Simulation summary

Task: estimate the r²SCAN+rVV10 result for HPO$_{3}$ in P2$_{1}$/c.
Answer: nearest neighbours (H–O) 1.03 Å and nearest neighbours (P–O) 1.47 Å

Q: What does r2SCAN give for intermetallic Fe$_{3}$Co$_{2}$Ir$_{4}$ in C2/m?
A: The nearest neighbours (Fe–Ir) is 2.52 Å and the nearest neighbours (Fe–Co) is 2.58 Å.

Q: What does r²SCAN+rVV10 give for La$_{4}$SiSbSe$_{2}$ in P2/m?
A: The nearest neighbours (La–Si) is 3.06 Å, the nearest neighbours (La–Se) is 3.09 Å and the nearest neighbours (La–Sb) is 3.16 Å.

Task: estimate the r2SCAN result for the scandium copper selenide Sc$_{6}$CuSe$_{2}$ in P$\bar{6}$2m.
Answer: nearest neighbours (Sc–Cu) 2.64 Å and nearest neighbours (Sc–Se) 2.84 Å

Task: estimate the r²SCAN+rVV10 result for the lanthanum telluride La$_{2}$Te in I4/mmm.
Answer: nearest neighbours (La–La) 3.24 Å and nearest neighbours (La–Te) 3.32 Å

Task: estimate the r2SCAN result for intermetallic Cr$_{2}$NiPt$_{5}$ in Pbam.
Answer: nearest neighbours (Ni–Pt) 2.63 Å and nearest neighbours (Cr–Pt) 2.66 Å

Q: What does r2SCAN give for intermetallic Sm$_{7}$Rh$_{3}$ in P6$_{3}$mc?
A: The nearest neighbours (Sm–Rh) is 2.84 Å.

Task: estimate the r2SCAN result for the plutonium magnesium germanide Pu$_{2}$MgGe$_{2}$ in P4/mbm.
Answer: nearest neighbours (Ge–Ge) 2.55 Å, nearest neighbours (Mg–Ge) 2.86 Å and nearest neighbours (Pu–Ge) 3.04 Å

Q: What does r²SCAN+U give for the yttrium nickel oxide YNiO$_{3}$ in R$\bar{3}$c?
A: The nearest neighbours (Ni–O) is 1.93 Å and the nearest neighbours (Y–O) is 2.23 Å.

Task: estimate the r²SCAN+rVV10 result for ordered Ge$_{0.5}$Si$_{0.5}$F$_{3}$ in Fmmm.
Answer: nearest neighbours (Si–F) 1.69 Å and nearest neighbours (Ge–F) 2.18 Å

Q: What does r²SCAN+rVV10 give for Cs2Rh3S4 in Fmmm?
A: The nearest neighbours (Rh–S) is 2.33 Å and the nearest neighbours (Cs–S) is 3.53 Å.

Task: estimate the r²SCAN+rVV10 result for Fr2BrCl7 in I4/mmm.
Answer: nearest neighbours (Cl–Cl) 2.29 Å, nearest neighbours (Br–Cl) 2.40 Å and nearest neighbours (Fr–Cl) 3.86 Å

Q: What does r2SCAN give for CrCeP$_{2}$N$_{6}$ in C2/c?
A: The nearest neighbours (P–N) is 1.61 Å, the nearest neighbours (Cr–N) is 1.98 Å and the nearest neighbours (Ce–N) is 2.35 Å.

Q: What does r²SCAN+rVV10 give for C$_{15}$H$_{19}$NO in P$\bar{1}$?
A: The nearest neighbours (H–N) is 1.03 Å, the nearest neighbours (C–H) is 1.08 Å, the nearest neighbours (C–O) is 1.24 Å and the nearest neighbours (C–C) is 1.33 Å.

Task: estimate the r2SCAN result for intermetallic Zr$_{2}$Rh$_{2}$In in P4/mbm.
Answer: nearest neighbours (Zr–Rh) 2.70 Å and nearest neighbours (Rh–In) 2.95 Å

Task: estimate the r²SCAN+U result for the yttrium nickel rhodium oxide Y$_{2}$NiRhO$_{6}$ in C2/m.
Answer: nearest neighbours (Ni–O) 1.99 Å, nearest neighbours (Rh–O) 1.99 Å and nearest neighbours (Y–O) 2.22 Å

Q: What does r²SCAN+rVV10 give for the barium gold phosphide Ba$_{5}$AuP in P2$_{1}$/m?
A: The nearest neighbours (Ba–P) is 3.12 Å and the nearest neighbours (Ba–Au) is 3.28 Å.

Task: estimate the r2SCAN result for intermetallic Sc$_{2}$AgAu$_{2}$Zn$_{3}$ in P$\bar{4}$m2.
Answer: nearest neighbours (Au–Zn) 2.78 Å, nearest neighbours (Zn–Zn) 2.78 Å, nearest neighbours (Sc–Au) 2.79 Å and nearest neighbours (Sc–Ag) 2.82 Å

Task: estimate the r²SCAN+U result for BaCoAs$_{2}$O$_{8}$ in R$\bar{3}$.
Answer: nearest neighbours (As–O) 1.67 Å, nearest neighbours (Co–O) 1.86 Å and nearest neighbours (Ba–O) 2.87 Å

Q: What does r²SCAN+rVV10 give for CaSiCl in R$\bar{3}$m?
A: The nearest neighbours (Si–Si) is 2.43 Å and the nearest neighbours (Ca–Cl) is 2.70 Å.

Q: What does r2SCAN give for intermetallic Pr$_{3}$Cu$_{4}$Sn$_{4}$ in Immm?
A: The nearest neighbours (Cu–Cu) is 2.54 Å, the nearest neighbours (Cu–Sn) is 2.66 Å and the nearest neighbours (Pr–Sn) is 3.12 Å.

Q: What does r²SCAN+rVV10 give for C$_{14}$H$_{18}$Cl$_{2}$N$_{2}$ in C2?
A: The nearest neighbours (H–N) is 1.03 Å, the nearest neighbours (C–H) is 1.08 Å, the nearest neighbours (C–C) is 1.38 Å and the nearest neighbours (H–Cl) is 2.04 Å.

Q: What does r²SCAN+rVV10 give for Pb$_{2}$Cs$_{3}$I$_{5}$Cl$_{2}$ in I4/mmm?
A: The nearest neighbours (Pb–Cl) is 2.75 Å, the nearest neighbours (Pb–I) is 3.15 Å, the nearest neighbours (Cs–Cl) is 3.32 Å and the nearest neighbours (Cs–I) is 3.97 Å.

Task: estimate the r2SCAN result for Ca3Ir2Si3 in Cmcm.
Answer: nearest neighbours (Ir–Si) 2.39 Å, nearest neighbours (Ca–Si) 3.00 Å and nearest neighbours (Ca–Ir) 3.07 Å

Q: What does r2SCAN give for the uranium cobalt boride UCoB$_{4}$ in Pbam?
A: The nearest neighbours (B–B) is 1.69 Å, the nearest neighbours (Co–B) is 2.23 Å and the nearest neighbours (U–B) is 2.59 Å.

Q: What does r2SCAN give for intermetallic HfAgGa in P$\bar{6}$m2?
A: The nearest neighbours (Ag–Ga) is 2.58 Å and the nearest neighbours (Hf–Ag) is 3.01 Å.

Q: What does r2SCAN give for intermetallic Cu$_{5}$Au$_{2}$Zn$_{5}$ in C2/m?
A: The nearest neighbours (Cu–Zn) is 2.52 Å, the nearest neighbours (Cu–Cu) is 2.58 Å and the nearest neighbours (Au–Zn) is 2.65 Å.

Q: What does r²SCAN+rVV10 give for the yttrium aluminum telluride Y$_{3}$AlTe in C2/m?
A: The nearest neighbours (Al–Al) is 2.67 Å, the nearest neighbours (Y–Al) is 2.94 Å and the nearest neighbours (Y–Te) is 3.07 Å.

Q: What does r²SCAN+rVV10 give for Cl$_{2}$AsF$_{6}$ in C2/m?
A: The nearest neighbours (As–F) is 1.71 Å and the nearest neighbours (Cl–Cl) is 1.93 Å.

Q: What does r²SCAN+rVV10 give for Hg3OsF6 in C2/m?
A: The nearest neighbours (Os–F) is 1.89 Å and the nearest neighbours (Hg–Hg) is 2.88 Å.

Q: What does r2SCAN give for the bismuth palladium tin oxide BiPdSnO$_{6}$ in P$\bar{3}$1c?
A: The nearest neighbours (Pd–O) is 1.99 Å, the nearest neighbours (Sn–O) is 2.06 Å and the nearest neighbours (Bi–O) is 2.26 Å.

Task: estimate the r²SCAN+rVV10 result for the titanium tin fluoride TiSn$_{6}$F$_{16}$ in C2/c.
Answer: nearest neighbours (Ti–F) 1.86 Å and nearest neighbours (Sn–F) 2.07 Å